{"formula": "P42/nmc-phase Hf₀.₂₅Zr₀.₇₅O₂ whose cation sites are 3.12% Mg and whose O sites are 1.56% vacant, the vacancies compensating the dopant", "case": "zero pressure, one Zr₂₄Hf₇MgO₆₃ SQS", "xc": "HSE06 on r2SCAN+rVV10 geometries", "remark": "not checked against measurements", "highest occupied state relative to that of the ferroelectric Pca2_1 phase (anion alignment) [eV]": -0.12, "CBM relative to the polar Pca21 phase's CBM, anion-aligned [eV]": 0.42}
{"formula": "θ-Al₂O₃", "sg": "C2/m", "case": "Zn interstitial migration, path: the lowest for long-range travel along one line, charge 0", "xc": "GGA-PBEsol", "remark": "a rival form or path lies close; not checked against measurements", "lowest principal value of the elastic dipole difference, saddle point minus orientation-averaged ground state (positive = expansive) [eV]": 1.1, "second-largest eigenvalue of the migration dipole tensor P_sad − ⟨Pgs⟩, ground state averaged over its orientations, positive sign for dilation [eV]": 2.4, "max. principal value of the migration dipole tensor, transition state minus orientational average of the ground state (> 0 for expansion) [eV]": 12.7}
{"formula": "SiHOC(CH₃)(CHC(CH₃)(O))* → SiH* + acac* on Ir(100)", "case": "acac: acetylacetonate", "xc": "r2SCAN+rVV10//rev-vdW-DF2", "remark": "not checked against measurements", "ΔE_rxn (species adsorbed separately) [eV]": -0.68}
{"formula": "diamond (C)", "case": "Mg–C complex (Mg_C–Cᵢ), charge -1, spin 1/2, about Cs symmetry, nucleus: C with 4 C at 1.38 to 1.55 Å, 1.38 Å from the atom with the most spin", "xc": "r2SCAN on HSE06 geometries", "spin-up minus spin-down electron count in the atom's Voronoi cell [electrons]": -0.004}
{"formula": "low quartz (SiO₂)", "case": "Tc at the Si position (Tc_Si), charge 0, spin 1/2, about C2 symmetry, nucleus: Tc with 4 O at 1.85 to 1.86 Å, part of the defect and with the most spin", "xc": "DD-PBE0 on HSE06 geometries", "remark": "the ground state is unsure", "spin-up minus spin-down electron count in the atom's Voronoi cell [electrons]": 0.779}
{"formula": "aminated monoclinic HfO2(001), with 3.8 bridging NH2 and 3.8 bridging OH per nm²", "case": "loss peak (mostly the symmetric N-H stretch of NH2 bonded to two Hf) in the infrared difference spectrum (after less before, reacting groups only, field normal to the surface, 20 cm-1 line width) of the step N-H* + MoO2Cl2 → N-MoO2Cl* + HCl, 1.1 nm² cell", "xc": "r2SCAN+rVV10", "remark": "not checked against measurements; the product may have lower forms", "integrated IR intensity of a single line as high as the loss peak, per cell [km/mol]": 2.0}
{"formula": "zircon-type ZrSiO₄", "case": "Li interstitial (Liᵢ), minimum-energy geometry along the jump path", "xc": "r²SCAN", "remark": "not checked against measurements", "relaxation volume for q = +1, EF at the VBM [Å^3]": 4.0, "Ω_rel for q = +1 with EF at the conduction-band minimum [Å^3]": 8.5}
{"formula": "Si(001)-2×1 with adsorbed H on all spectator sites", "case": "band of the symmetric Si-B stretch of BH2 bonded to two Si (one mode per cell) at the reacting site after the step B2H6(g) → BH3* + BH3(g) (at the two atoms of one dimer (bare Si and bare Si)), lateral cell size 2.4 nm²", "xc": "r2SCAN+rVV10", "remark": "the product may have lower forms", "harmonic normal-mode frequency [cm⁻¹]": 599}
{"formula": "amorphous SrTiO3", "case": "reaction Ti-O + H2 → Ti-H + H-O of one molecule with one Ti-O bond, at one 1.99 Å bond picked as typical, with the attacked Ti bonded to 5 O, and the leaving O to 2 Ti and 2 Sr at angles of 86°, 97° and 101° to the bond", "xc": "transition-state theory on r2SCAN+rVV10", "remark": "not checked against measurements; a learned potential made the glass; other bonds change too; may be several orders of magnitude too high; the search is unsure in glasses with a metal; reducing the cations instead may be far more favourable; rough, as the saddle's unstable mode wasn't resolved; no tunnelling or back reaction", "decadic logarithm of the rate in s⁻¹, normalised per bond, with the dissolved molecules in equilibrium with 1 bar of gas at 25 °C": -25.0}
{"formula": "gaseous BI2", "case": "name: boron diiodide", "xc": "G0W0@ωB97X-D3(BJ)//ωB97X-D3(BJ)", "remark": "not checked against measurements", "binding energy of occupied level 7, counted from the highest, with levels of like energy grouped [eV]": 12.4, "binding energy of occupied level 8, counted from the highest, with levels of like energy grouped [eV]": 12.7, "binding energy of occupied level 9, counted from the highest, with levels of like energy grouped [eV]": 15.0, "binding energy of occupied level 10, counted from the highest, with levels of like energy grouped [eV]": 15.6, "binding energy of occupied level 11, counted from the highest, with levels of like energy grouped [eV]": 21.6, "binding energy of occupied level 12, counted from the highest, with levels of like energy grouped [eV]": 22.4}
{"formula": "BiSbTe3", "sg": "P2/m", "case": "Ag on Bi's site, an ordered alloy", "xc": "HSE06 + a hydrogenic model with r2SCAN's band mass", "remark": "an unsure finite-size correction; spin-orbit coupling matters here, and is left out; less sure for a partly filled d or f shell; this method missed its lab check", "(0/-) acceptor level above the valence band [eV]": 0.00, "(0/-) acceptor level below the conduction band [eV]": 0.63, "(-/2-) double acceptor level above the valence band [eV]": 0.00, "(-/2-) double acceptor level below the conduction band [eV]": 0.63}
{"formula": "the reaction CH3CCCCH2* → CH3CC* + CH2C* on Al/Rh-terminated RhAl(110) precovered with 4.9 AlCl per nm²", "case": "1.01 nm² cell", "xc": "harmonic transition-state theory on optB88-vdW//rev-vdW-DF2", "remark": "the same calculation in rev-vdW-DF2 missed its lab check on clean surfaces' barriers", "log10(k_rev/s⁻¹) at 300 °C, per site at unit coverages": 3.1}
{"formula": "a-In–Ga–Zn–O with cation ratio In:Ga:Zn = 1:1:2", "case": "Zn atom (bonded to 4 O; 3.23 Å from the defect) at an O vacancy with one H 3.4 Å away (charge -1; as H on metal; the missing O was bonded to 1 Ga and 3 Zn; the metals nearest to the vacant site are Zn at 1.5 Å, Ga at 1.6 Å, Zn at 2.8 Å, Zn at 3.3 Å and Zn at 3.4 Å)", "xc": "r²SCAN", "remark": "not checked against measurements; a learned potential made the glass; metals trap two of the electrons, and in HSE06 such forms are almost never as stable as charge +1; without the cell's charged background, about 0.2 eV higher per unit of positive charge; with the core hole its sign may differ", "Zn 1s XPS binding energy shift (initial-state approximation) referenced to the mean of all Zn sites in the defect-free film [eV]": -0.08, "initial-state ΔBE(Zn 1s) vs. the same atom without the defect [eV]": 0.04}
{"formula": "WC", "sg": "P-6m2", "case": "WC-type, [0001] tension under a constant hydrostatic pressure of 8 GPa, other stress components relaxed, stress and strain relative to the hydrostatic state", "xc": "r²SCAN", "transverse strain perpendicular to the loading direction and to [2-1-10] at 1% tensile strain [%]": -0.2, "transverse strain perpendicular to the loading direction and to [2-1-10] at 2.5% tensile strain [%]": -0.5, "transverse strain perpendicular to the loading direction and to [2-1-10] at 5% tensile strain [%]": -0.8, "transverse strain perpendicular to the loading direction and to [2-1-10] at 7.5% tensile strain [%]": -1.2, "transverse strain perpendicular to the loading direction and to [2-1-10] at 10% tensile strain [%]": -1.6, "transverse strain perpendicular to the loading direction and to [2-1-10] at 12.5% tensile strain [%]": -1.9}
{"formula": "gaseous InH2(SMe)", "case": "name: dihydrido(methanethiolato)indium", "xc": "binary-encounter-Bethe (BEB) theory on G0W0 levels//ωB97X-D3(BJ)", "remark": "not checked against measurements", "total electron ionization cross section at 70 eV [Å²]": 12.6, "total electron ionization cross section at 100 eV [Å²]": 12.0, "total electron ionization cross section at 200 eV [Å²]": 9.40, "total electron ionization cross section at 500 eV [Å²]": 5.54, "total electron ionization cross section at 1000 eV [Å²]": 3.38}
{"formula": "reaction AlH3(N(CH3)3)* → AlH3* + N(CH3)3* on Al-terminated θ-CuAl2(001) precovered with 2.2 hfac per nm²", "case": "1.83 nm² cell, hfac: hexafluoroacetylacetonate", "xc": "harmonic transition-state theory on optB88-vdW//rev-vdW-DF2", "remark": "the same calculation in rev-vdW-DF2 missed its lab check on clean surfaces' barriers; the surface itself rearranges; the layer rearranges into a lower form than its reference; the layer has a lower arrangement that the search missed; counts from the reactant's rearranged layer; the search may have missed a lower arrangement of the layer; no saddle, and the path may rise further; may be too fast, as any rise to the separated fragments isn't counted", "decadic logarithm of the forward rate coefficient in s⁻¹ at 200 °C": 4.7, "decadic logarithm of the forward rate coefficient in s⁻¹ at 300 °C": 6.4, "decadic logarithm of the forward rate coefficient in s⁻¹ at 400 °C": 7.6}
{"formula": "GaAlAs2 (P-4m2) with C on 6.25% of the As sites (1.4×10²¹ cm⁻³)", "case": "ordered alloy, periodic array of neutral dopants, at the undoped r2SCAN lattice, no spin-orbit coupling", "xc": "LAK on r2SCAN geometries", "remark": "the same calculation in HSE06 missed its lab check", "theoretical ΔEg on doping (host-like band edges) [eV]": -0.079}
{"formula": "vacant arsenic site near the boundary between the Al₂O₃ overlayer and gallium-terminated GaAs(001)", "case": "at 4.7 Å into GaAs off interface 1, the cation-terminated GaAs (001) upper face bordering Al₂O₃, with bonds to 4 Ga", "xc": "HSE06", "remark": "one site in one model; a nearby site is lower; a lower state of another sort isn't counted; this method missed its lab check", "effective correlation energy U (negative for negative-U behavior), charge state +2 [eV]": -0.34}
{"formula": "adsorbate-free Ge(001)-(2×1)", "case": "reaction SnCl2(g) → SnCl2* (addition to dangling bonds; the Sn atom bridges the two sites) at the two atoms of one dimer (bare Ge and bare Ge), 2.56 nm² slab cell", "xc": "RPBE//r2SCAN+rVV10", "remark": "not checked against measurements", "energy change on going from the separated reactants to the product [eV]": -0.28}
{"formula": "a-In–Ga–Zn–O with cation ratio In:Ga:Zn = 2:1:3", "case": "In atom (bonded to 6 O; 2.52 Å from the defect) at interstitial H (charge +1; as a hydroxyl; nearest metals Zn at 2.4 Å, Zn at 2.5 Å, In at 2.5 Å, Ga at 2.7 Å and In at 2.7 Å)", "xc": "r²SCAN", "remark": "not checked against measurements; a learned potential made the glass; includes a lasting rearrangement of the glass; without the cell's charged background, about 0.2 eV higher per unit of positive charge; with the core hole its sign may differ", "In 1s XPS binding energy shift (initial-state approximation) referenced to the mean of all In sites in the defect-free film [eV]": -0.14, "initial-state ΔBE(In 1s) vs. the same atom without the defect [eV]": -0.25}
{"formula": "Ge vacancy near the interface of pseudomorphic Si on Si0.75Ge0.25(001)", "case": "2.1 Å deep in Si₀.₇₅Ge₀.₂₅, measured from interface 1, 4-fold coordinated by Si", "xc": "HSE06", "remark": "one site in one model; one charge is only metastable; this method missed its lab check", "+2/+1 CTL relative to the Si₀.₇₅Ge₀.₂₅ VBM [eV]": -0.16, "EC − Et (+2/+1, Si₀.₇₅Ge₀.₂₅) [eV]": 1.16, "(+2/+1) charge transition level above the Si VBM [eV]": 0.01, "Ec − E(+2/+1), Si [eV]": 0.97}
{"formula": "Al(N(CH₃)₂)2(C5H5)_ads → Al(N(CH₃)₂)2_ads + C5H5_ads on the Al-terminated NiAl (100) surface", "xc": "harmonic transition-state theory on RPBE//rev-vdW-DF2", "log10(k_rev/s⁻¹) at 300 °C, per site at unit coverages": 2.2, "log10 of the fraction of gas-phase collisions with the surface that lead to reaction at 300 °C": 0.0}
{"formula": "HfSiO4", "sg": "I41/amd", "case": "F on O's site next to P on Si's site, charge -1, spin 1/2, about C1 symmetry, nucleus: O with 1 P at 1.78 Å and 2 Hf at 2.04 to 2.08 Å, 1.78 Å from the atom with the most spin", "xc": "DD-PBE0 on HSE06 geometries", "remark": "this charge is never the stable one; the sign means little, as η is near 1", "CQ(¹⁷O) [MHz]": -3.02}
{"formula": "Au", "sg": "Fm-3m", "case": "vacancy-assisted diffusion of substitutional Sn on Au sites, path: the lowest for long-range travel", "xc": "r²SCAN", "remark": "a rival form or path lies close; the same calculation in PBEsol missed its lab check", "lowest principal value of the elastic dipole difference, saddle point minus orientation-averaged ground state (positive = expansive) [eV]": 1.0, "second-largest eigenvalue of the migration dipole tensor P_sad − ⟨Pgs⟩, ground state averaged over its orientations, positive sign for dilation [eV]": 2.0, "max. principal value of the migration dipole tensor, transition state minus orientational average of the ground state (> 0 for expansion) [eV]": 5.4}
{"formula": "the second transition state in the aqueous cleavage of the Ta-O bond of TaO(OH)2-OTaO(OH)2 (a cluster model of Ta2O5) by H3PO4", "case": "no further explicit waters, etchant at 1 mol/L, a path on which the metal first binds the new group; at this point: Ta-O forms", "xc": "B3LYP-D4/C-PCM", "tantalum–oxygen separation along the bond to the leaving group [Å]": 1.959, "modulus of the imaginary frequency ωi [cm⁻¹]": 89, "r(Ta–O, forming) [Å]": 2.994, "angle of the bond being formed to the leaving-group bond [°]": 83}
{"formula": "the gas-phase dissociative ionization e⁻ + Fe(CO)3(PF3) → Fe(CO)3⁺ + PF3 + 2 e⁻", "xc": "PBE0-D3(BJ)//ωB97X-D3(BJ)", "remark": "not checked against measurements; a ground state's spin is unsure", "0 K thermochemical threshold energy [eV]": 8.42}
{"formula": "decomposition of chemisorbed or physisorbed CH₃CCHC(CH₃)O to surface-bound CH₃CCHCCH₃ and O on Co/Si-terminated CoSi₂(110)", "xc": "harmonic transition-state theory on RPBE//rev-vdW-DF2", "decadic logarithm of the forward rate coefficient in s⁻¹ at 200 °C": 5.2, "decadic logarithm of the forward rate coefficient in s⁻¹ at 300 °C": 6.5, "decadic logarithm of the forward rate coefficient in s⁻¹ at 400 °C": 7.4, "log10(k_rev/s⁻¹) at 300 °C, per site at unit coverages": -6.8}
{"formula": "β-phase Si₃N₄(0001) at coverages of 6.0 NH₂ nm⁻² and 6.0 NH nm⁻²", "case": "reaction N-H* + ZnMe2 → N-ZnMe* + CH4 (first ligand exchange), periodic cell with a 1.50 nm² cross section", "xc": "transition-state theory on HSE06-D3(BJ)//r2SCAN+rVV10", "remark": "r2SCAN+rVV10 missed its lab check on barriers", "log10 of the first-order rate constant in s⁻¹ for barrier crossing from the adsorbed state at 300 °C": 1.2, "log10 of the first-order rate constant in s⁻¹ for barrier crossing from the adsorbed state at 400 °C": 2.8}
{"formula": "reaction TiCpCl3(g) + 2 SiCl4(g) + 13 H2(g) → TiSi2(s) + 5 CH4(g) + 11 HCl(g)", "xc": "optB88-vdW//rev-vdW-DF2", "remark": "this method missed its lab check, putting depositions too far uphill", "ΔE_elec of reaction [eV]": 3.93, "thermodynamic driving force as ΔG of reaction at 200 °C, each gas at 1 bar [eV]": 4.25, "thermodynamic driving force as ΔG of reaction at 300 °C, each gas at 1 bar [eV]": 4.08, "thermodynamic driving force as ΔG of reaction at 400 °C, each gas at 1 bar [eV]": 3.94}
{"formula": "hexagonal BN", "case": "Si at the B position (Si_B), at the measured lattice, charge 0, spin 1/2, about C3v symmetry, nucleus: N with 3 B at 1.45 Å, 3.8 Å from the atom with the most spin, mean of 6 alike", "xc": "DD-PBE0 on HSE06 geometries", "¹⁴N isotropic hyperfine coupling constant [MHz]": 0.73, "¹⁴N anisotropic hyperfine constant b (A∥ = a + 2b) [MHz]": 0.17, "¹⁴N quadrupole coupling constant e²qQ/h [MHz]": -0.13, "spin-up minus spin-down electron count in the atom's Voronoi cell [electrons]": 0.002}
{"formula": "amorphous In-Ga mixed oxide with a molar In-to-Ga ratio of 2:1", "case": "O atom (bonded to 3 In and 1 Ga; to 2 In and 1 Ga without the defect; 2.67 Å from the defect) at interstitial H (charge -1; as a hydroxyl; nearest metals Ga at 2.5 Å, In at 2.5 Å, In at 2.9 Å, In at 2.9 Å and Ga at 2.9 Å)", "xc": "r²SCAN", "remark": "not checked against measurements; a learned potential made the glass; metals trap two of the electrons, and in HSE06 such forms are almost never as stable as charge +1; includes a lasting rearrangement of the glass; without the cell's charged background, about 0.2 eV higher per unit of positive charge; with the core hole its sign may differ", "O 1s XPS binding energy shift (initial-state approximation) referenced to the mean of all O sites in the defect-free film [eV]": -0.09, "initial-state ΔBE(O 1s) vs. the same atom without the defect [eV]": -0.53}
{"formula": "CHCHCCHCHCHC_ad → CHCCHCHCHC_ad + CH_ad on NiSi(010) (Ni/Si-term., b < a < c)", "xc": "RPBE//rev-vdW-DF2", "remark": "not checked against measurements; the surface itself rearranges", "ΔE_rxn (species adsorbed separately) [eV]": 0.36}